DD-r²SCAN gives O-site N in low quartz (SiO$_{2}$) (N↑ − N↓ equivalent to 1 μB at q = 0 and 0 μB at q = -1) a (0/−) acceptor level above the valence band of 5.64 eV and a (0/−) acceptor level below the conduction band of 4.94 eV.
HSE gives In-site Tc in c-In$_{2}$O$_{3}$ (global-minimum configuration found for each charge state) (remark: not checked against measurements) a (3+/2+) triple donor level above the valence band of 0.77 eV.
G0W0 from r²SCAN + r²SCAN+rVV10 relaxation energies gives the Zn interstitial in rhombohedral InSe (remark: a lower state may be missing; a charge may not be stable; not converged with the cell's size; not checked against measurements) a (2+/+) double donor level above the valence band of 1.01 eV and a (+/0) donor level above the valence band of 1.26 eV.
G0W0 from r²SCAN + r²SCAN relaxation energies predicts that Rh on La's site in hexagonal La2O3 [P-3m1] (remark: less sure for a partly filled d or f shell; r2SCAN misplaces the host's 4f levels; the host's gap may be too narrow; not converged with the cell's size; not checked against measurements) has a (−/2−) double acceptor level above the valence band of 3.07 eV and a (2−/4−) transition level above the valence band of 4.41 eV.